compound & symmetry & system & method & remark & result \\
\hline
CaMn$_{2}$Ge$_{2}$ & I4/mmm, no. 139 & - & r2SCAN & - & net magnetization 0.00 Bohr magnetons per atom \\
Y$_{2}$Ni$_{2}$Hg & Immm, no. 71 & - & r2SCAN & - & cell volume per atom 19.5 A^3/atom \\
Hf2NbMn3 & Amm2 & no spin & r2SCAN & - & heat of formation 0.07 eV per atom \\
GeV$_{3}$O$_{9}$ & C2/c, no. 15 & - & r2SCANh & - & theoretical electronic band gap 1.32 eV \\
Mg14HgCdO16 & P4/mmm & - & HSE06 & - & theoretical E$_{g}$^SOC 2.82 eV; crystal density 4.73 g cm⁻³; ΔE vs. competing phases 95 meV atom⁻¹ \\
Y$_{2}$In$_{2}$Se$_{5}$ & P$\bar{3}$m1, no. 164 & - & r2SCAN+rVV10 & - & cell volume per atom 27.0 A^3/atom \\
CuInSiSe$_{4}$ & I$\bar{4}$, no. 82 & - & DD-r2SCANH with spin-orbit coupling & - & bandgap difference (lowest direct − fundamental, DD-r2SCANH) 0.00 eV \\
YTa$_{2}$Al$_{4}$ & I4/mmm, no. 139 & - & r2SCAN & - & net magnetization 0.00 Bohr magnetons per atom \\
Na2MgTl & P63/mmc & - & r2SCAN & - & G 10 GPa; modulus of elasticity 25 GPa \\
AgZn$_{2}$InS$_{4}$ & I$\bar{4}$, no. 82 & - & HSE06 & - & theoretical direct band gap 2.14 eV \\
Cu$_{2}$ZnSiS$_{4}$ & Pmn2$_{1}$, no. 31 & - & r2SCAN & - & low-frequency dielectric constant 8.8 \\
Ho4C2As & Cmcm & - & r2SCAN & - & hyperbolic bandwidth 0.00 eV; metric chroma (C*) 1; L* colour parameter 67; a* value 0.00; CIELAB yellow-blue coordinate b* -1; solar-weighted absorptance of a planar surface 63 % \\
Nb$_{5}$Si$_{3}$B & P6$_{3}$/mcm, no. 193 & - & r2SCAN & - & 300 K resistivity of 8-nm-wide square nanowires from r2SCAN, corrected for spin-orbit interaction where applicable 51.2 uOhm cm; electron Drude lifetime τ$_{D}$ at room temperature from r2SCAN, with spin–orbit correction if any 9.7 fs; ρ$_{ph}$(77 K) from Ziman's formula (r2SCAN, with any SOC correction) 4.22 uOhm cm; Drude plasma energy at the r2SCAN level, with any correction for the spin-orbit interaction 3.56 eV; d ln ρ$_{e}$-ph/dT at room temperature (r2SCAN, SOC-corrected where applicable) 0.401 % per K; resistivity anisotropy ρ$_{max}$/ρ$_{min}$ 1.23 \\
Ba5Y8Mn4O21 & I4/m & - & r2SCAN+U & - & cell volume per atom 14.6 A^3/atom \\
SrCuScTe$_{3}$ & Cmcm, no. 63 & - & HSE06 & - & theoretical direct band gap 1.24 eV; crystal density 5.73 g cm⁻³; ΔE vs. competing phases -4 meV atom⁻¹ \\
NaNb$_{3}$O$_{6}$ & Immm, no. 71 & - & HSE06 & - & theoretical direct band gap 0.93 eV; theoretical E$_{g}$^SOC 0.29 eV; crystal density 5.58 g cm⁻³; ΔE vs. competing phases -29 meV atom⁻¹ \\
In$_{2}$GeS & I$\bar{4}$2d, no. 122 & - & r2SCAN & - & κ$_{L}$ along the highest-κ direction at room temperature (r2SCAN, BTE) 8.16 W m-1 K-1 \\
CoAl5 & I4/mcm & - & r2SCAN & - & net magnetization 0.00 Bohr magnetons per atom \\
defect chalcopyrite CdIn$_{2}$Se$_{4}$ & I$\bar{4}$, no. 82 & - & r2SCAN & - & high-frequency relative permittivity 6.71 \\
Y$_{2}$TeO$_{6}$ & P2$_{1}$2$_{1}$2$_{1}$, no. 19 & - & r2SCAN & - & net magnetization 0.00 Bohr magnetons per atom \\
YAlSe$_{3}$ & P2$_{1}$/c, no. 14 & temperature: 300 & r2SCAN & - & κ$_{L}$ along the highest-κ direction at room temperature (r2SCAN, BTE) 0.95 W m-1 K-1; isotope-pure κ$_{ph}$ at room temperature, averaged over directions (BTE, r2SCAN) 0.90 W m-1 K-1; relative weight of four-phonon processes in the scattering of heat-conducting phonons at room temperature (r2SCAN Boltzmann transport) 17.0 %; phonon mean-free-path at a normalised accumulated thermal conductivity of 0.5 at room temperature (Peierls–Boltzmann equation, r²SCAN) 11.2 nm; BTE-calculated LTC along the a axis at room temperature using r2SCAN 0.86 W m-1 K-1; lattice thermal conductivity along the b axis at room temperature (BTE, r2SCAN) 0.95 W m-1 K-1 \\
Hf$_{2}$TiO$_{6}$ & P4$_{2}$/mnm, no. 136 & - & r2SCAN0 & - & net magnetization 0.00 Bohr magnetons per atom \\
MgV4O9 & P4/n & - & Boltzmann equation in r2SCAN+U & without scattering by spins & lattice thermal conductivity anisotropy κ$_{max}$/κ$_{min}$ at room temperature (r2SCAN+U, BTE) 1.56; lattice thermal conductivity along the least conductive direction at room temperature (BTE, r2SCAN+U) 1.31 W m-1 K-1; r2SCAN+U direction-averaged lattice thermal conductivity κ$_{L}$ at room temperature 1.80 W m-1 K-1 \\
Ag$_{2}$HgGeTeSe$_{3}$ & P1, no. 1 & (101) surface plane & r2SCAN+rVV10 & - & surface formation energy 0.34 J m⁻² \\